Simulation summary

HISS predicts that a two-Si-backed N dangling-bond trap near Si3N4 on polar-face GaN (4.8 Å into the amorphous Si3N4 from interface 2, the N face, (000-1), of GaN against Si3N4, total charge 0, reaction: N• + H2 → N-H + H) (remark: one path at one site in one model; not checked against measurements) has an EIS relative to neutral DB + H2(g) of 0.40 eV, a relative energy of the transition state (zero: separated neutral dangling bond and H2 gas molecule) of 0.57 eV, an energy of the final state with respect to the neutral dangling bond plus free H2 of -0.11 eV and a ΔE(∞), reactants and products each at infinite separation of -0.28 eV.

LC-ωPBE gives a Si dangling bond with two C back-bonds and one N back-bond near the nitridated SiO2/4H-SiC(11-20) interface (0.6 Å into the 4H-SiC from interface 1, total charge 0, reaction: Si• + H2 → Si-H + H) (remark: one path at one site in one model; the same calculation in HSE06 missed its lab check) an EIS relative to neutral DB + H2(g) of 0.24 eV, a relative energy of the transition state (zero: separated neutral dangling bond and H2 gas molecule) of 0.77 eV, an energy of the final state with respect to the neutral dangling bond plus free H2 of 0.68 eV and a ΔE(∞), reactants and products each at infinite separation of 0.50 eV.

HSE gives a •Al≡N3 center near the Si3N4 interface with polar Al0.25Ga0.75N surfaces (0.7 Å into the Al0.25Ga0.75N from interface 1, the metal face, (0001), of Al0.25Ga0.75N against Si3N4, total charge 0, reaction: Al• + H2 → Al-H + H) (remark: one path at one site in one model; the H2 is bound to the site; the released atom ends up bonded, not free; not checked against measurements) an EIS relative to neutral DB + H2(g) of 0.58 eV, a relative energy of the transition state (zero: separated neutral dangling bond and H2 gas molecule) of 1.13 eV, an energy of the final state with respect to the neutral dangling bond plus free H2 of -0.21 eV and a ΔE(∞), reactants and products each at infinite separation of 0.93 eV.

r2SCAN+rVV10 gives an N dangling bond bonded to three Ga in the SiO2/GaN(1-100) interfacial region (0.8 Å into the GaN from interface 1, total charge 0, reaction: N• + H2 → N-H + H) (remark: one path at one site in one model; not checked against measurements) an EIS relative to neutral DB + H2(g) of 0.07 eV, a relative energy of the transition state (zero: separated neutral dangling bond and H2 gas molecule) of 0.14 eV and a ΔE(∞), reactants and products each at infinite separation of -0.30 eV.

LC-ωPBE gives a Si dangling bond (backed by three Si, a centre of the Pb family) near the interface of SiO2 on Si(001) (model 3) (0.9 Å into the Si from interface 1, total charge 0, reaction: Si• + H2 → Si-H + H) (remark: one path at one site in one model; the released atom ends up bonded, not free; the same calculation in HSE06 missed its lab check) an EIS relative to neutral DB + H2(g) of 0.12 eV, a relative energy of the transition state (zero: separated neutral dangling bond and H2 gas molecule) of 1.14 eV, an energy of the final state with respect to the neutral dangling bond plus free H2 of 0.73 eV and a ΔE(∞), reactants and products each at infinite separation of 0.96 eV.

HISS gives Si dangling bond back-bonded to two Si and one O near the Al2O3/Si(001) interface (0.6 Å into the Si from interface 1, the upper (001) face of Si against Al2O3, total charge 0, reaction: Si• + H2 → Si-H + H) (remark: one path at one site in one model; the released atom ends up bonded, not free; may include a change elsewhere in the stack; the same calculation in HSE06 missed its lab check) an EIS relative to neutral DB + H2(g) of 0.15 eV, a relative energy of the transition state (zero: separated neutral dangling bond and H2 gas molecule) of 1.04 eV and a ΔE(∞), reactants and products each at infinite separation of 1.00 eV.

r2SCAN+rVV10 gives a threefold-coordinated Ge with two Si and one Ge neighbours and an unpaired dangling bond, near SiO2 on relaxed Si0.75Ge0.25(001) (1.4 Å into the Si0.75Ge0.25 from interface 1, total charge 0, reaction: Ge• + H2 → Ge-H + H) (remark: one path at one site in one model; the released atom ends up bonded, not free; the reactants have a lower arrangement; the same calculation in HSE06 missed its lab check) an EIS relative to neutral DB + H2(g) of 0.17 eV.

r²SCAN gives a Si DB backed by three Si atoms near the Si(001)/HfSiO4 interface (0.5 Å into the Si from interface 2, the lower (001) face of Si against HfSiO4, total charge 0, reaction: Si• + H2 → Si-H + H) (remark: one path at one site in one model; the released atom ends up bonded, not free; an end point may not be fully relaxed; the same calculation in HSE06 missed its lab check) an EIS relative to neutral DB + H2(g) of 0.08 eV and a ΔE(∞), reactants and products each at infinite separation of 1.20 eV.

LC-ωPBE predicts that a Ge dangling bond (backed by two O and one Ge) near the interface of GeO2 on Ge(001) (model 2) (1.1 Å into the amorphous GeO2 from interface 1, total charge 0, reaction: Ge• + H2 → Ge-H + H) (remark: one path at one site in one model; not checked against measurements) has an EIS relative to neutral DB + H2(g) of 0.12 eV, a relative energy of the transition state (zero: separated neutral dangling bond and H2 gas molecule) of 1.20 eV and a ΔE(∞), reactants and products each at infinite separation of 1.09 eV.

LC-ωPBE predicts that a Ga dangling bond (backed by three N) near the interface of HfO2 on GaN(0001) (0.7 Å into the GaN from interface 1, the Ga face, (0001), of GaN against HfO2, total charge 0, reaction: Ga• + H2 → Ga-H + H) (remark: one path at one site in one model; the released atom ends up bonded, not free; not checked against measurements) has an EIS relative to neutral DB + H2(g) of 0.31 eV and a ΔE(∞), reactants and products each at infinite separation of 0.88 eV.

r²SCAN gives Ge dangling bond back-bonded to two Ge and one O near the HfO2/Ge(001) interface (0.4 Å into the Ge from interface 2, the lower (001) face of Ge against HfO2, total charge 0, reaction: Ge• + H2 → Ge-H + H) (remark: one path at one site in one model; the released atom ends up bonded, not free; the start is hardly a minimum; not checked against measurements) an EIS relative to neutral DB + H2(g) of 0.79 eV.

HISS predicts that an N dangling bond bonded to two Al and one Ga, close to the interface of SiO2 on polar Al0.25Ga0.75N faces (0.8 Å into the Al0.25Ga0.75N from interface 2, the N face, (000-1), of Al0.25Ga0.75N against SiO2, total charge 0, reaction: N• + H2 → N-H + H) (remark: one path at one site in one model; not checked against measurements) has an EIS relative to neutral DB + H2(g) of 0.60 eV, a relative energy of the transition state (zero: separated neutral dangling bond and H2 gas molecule) of 0.77 eV, an energy of the final state with respect to the neutral dangling bond plus free H2 of 0.03 eV and a ΔE(∞), reactants and products each at infinite separation of -0.34 eV.

RPBE gives a Si dangling bond (backed by two Si and one Ge, a model of the Pb1 centre) near the interface of SiO2/Si0.5Ge0.5(001) interface with the Si0.5Ge0.5 strained to Si (1.0 Å into the Si0.5Ge0.5 from interface 1, total charge 0, reaction: Si• + H2 → Si-H + H) (remark: one path at one site in one model; the same calculation in HSE06 missed its lab check) an EIS relative to neutral DB + H2(g) of 0.43 eV, a relative energy of the transition state (zero: separated neutral dangling bond and H2 gas molecule) of 1.75 eV, an energy of the final state with respect to the neutral dangling bond plus free H2 of 1.57 eV and a ΔE(∞), reactants and products each at infinite separation of 1.46 eV.

RPBE predicts that a C dangling bond (backed by three Si) near the interface of Al2O3 on 4H-SiC(0001) (1.0 Å into the 4H-SiC from interface 2, the C face, (000-1), of 4H-SiC against Al2O3, total charge 0, reaction: among the atoms of C• + H2, a step that breaks C-H and Al-H and forms C-H, Al-H and Al-H) (remark: one path at one site in one model; an end point may not be fully relaxed; the path dips below its start; the same calculation in HSE06 missed its lab check) has an EIS relative to neutral DB + H2(g) of 1.67 eV.

r2SCAN+rVV10 gives Ge dangling bond back-bonded to two Ge and one O near the Al2O3/Ge(001) interface (0.3 Å into the Ge from interface 2, the lower (001) face of Ge against Al2O3, total charge 0, reaction: Ge• + H2 → Ge-H + H) (remark: one path at one site in one model; the released atom ends up bonded, not free; an end point may not be fully relaxed; the path dips below its start; not checked against measurements) an EIS relative to neutral DB + H2(g) of 0.20 eV.

RPBE gives three-coordinated Si bonded to one Ge, one O and one Si near the interface of HfO2/SiO2 on Si0.75Ge0.25(001) biaxially strained to Si (0.6 Å into the Si0.75Ge0.25 from interface 1, the upper (001) face of Si0.75Ge0.25 against SiO2, total charge 0, reaction: Si• + H2 → Si-H + H) (remark: one path at one site in one model; the released atom ends up bonded, not free; the same calculation in HSE06 missed its lab check) an EIS relative to neutral DB + H2(g) of 0.39 eV, a relative energy of the transition state (zero: separated neutral dangling bond and H2 gas molecule) of 1.15 eV and a ΔE(∞), reactants and products each at infinite separation of 1.28 eV.